First-principles data

1. Mn2IrCoGe2 (space group P-6m2): SevenNet-l3i5 (machine-learned potential) ΔEf -0.22 eV atom⁻¹
2. Mg2SiGeO6 (space group R3): r2SCAN+rVV10 ΔEf -2.76 eV atom⁻¹
3. In2GaSe3 (space group P1): PET-MAD-S 1.6+D3(BJ) (machine-learned potential) ΔEf -0.67 eV atom⁻¹
4. Y2ScIn2N5 (space group Immm): MACE-MPA-0 (machine-learned potential) ΔEf -0.96 eV atom⁻¹
5. Hf3CN2 (space group P21/m): r²SCAN ΔEf -1.78 eV atom⁻¹
6. WMoTe2Se2 (space group Pm): PET-OMAD-S+D3(BJ) (machine-learned potential) ΔEf -0.38 eV atom⁻¹
7. In2Ga3As5 (space group C2): PET-MAD-S 1.6 (machine-learned potential) ΔEf -0.41 eV atom⁻¹
8. HfWO4 (space group P21): rSCAN (remark: doubtful: it includes the strain energy of another functional's geometry) ΔEf -2.81 eV atom⁻¹
9. Ru9Hg3B2C (space group P-3m1): MS2 (remark: doubtful: it includes the strain energy of another functional's geometry) ΔEf 0.36 eV atom⁻¹
10. Co3PdGe4 (space group C2/m): MACE-MPA-0 (machine-learned potential) ΔEf -0.23 eV atom⁻¹
11. TiNbO4 (space group Cmmm): GGA-PBEsol ΔEf -2.86 eV atom⁻¹
12. NbWO4 (space group P21/c): GGA-PBE ΔEf -1.91 eV atom⁻¹